Computed values

At the PBEsol level, the (010) surface of KCu5Si3 (Cmcm) shows a surface formation energy of 0.97 J/m2.
According to PBEsol, the H interstitial in Th6Zr21C26 (Fm-3m, #225) has a binding energy of a single interstitial H atom of 0.76 eV, a ΔV on adding one H atom of 3.9 Å³ and a difference in total cell magnetic moment (with minus without one interstitial H atom) of 0.00 Bohr magnetons.